We ran r2SCAN on SrScCu10 (Pmmm) and found that its bulk elastic modulus is 108 GPa.